Computed values

r2SCAN+rVV10 gives CsNiO2 [Cmcm] an E_f of -1.3 eV/atom.
HSEsol predicts that hexagonal BaSrO2 [P6_3/mmc, hexagonal] has an E_f of -2.7 eV/atom.
DFT-r2SCAN predicts that monoclinic K4MnO3I2 [P2_1/m, monoclinic] has an E_f of -1.8 eV/atom.
DFT-HSE06 gives LiLa2SbO6 [P21/c] an E_f of -2.7 eV/atom.
HSEsol gives TlGa2TeCl5 [P-1] an E_f of -1.1 eV/atom.
DFT-r2SCAN gives UCo4B4 [P42/nmc] (no spin) an E_f of -0.3 eV/atom.
DFT-r2SCAN predicts that monoclinic Y5Ir2 [C2/c, monoclinic] has an E_f of -0.7 eV/atom.
r2SCAN+D4 predicts that orthorhombic GeSiF8 [Amm2, orthorhombic] has an E_f of -3.0 eV/atom.
DFT-r2SCAN predicts that Co3Ga3Ge [R3m] has an E_f of -0.1 eV/atom.
DFT-PBE gives rhombohedral Na2SnTeO6 [R3, rhombohedral] an E_f of -1.5 eV/atom.
r2SCAN+rVV10 gives orthorhombic CuAuI2 [Ibam, orthorhombic] an E_f of -0.1 eV/atom.
DFT-r2SCAN gives trigonal TlScMo2O8 [P-3m1, trigonal] an E_f of -2.4 eV/atom.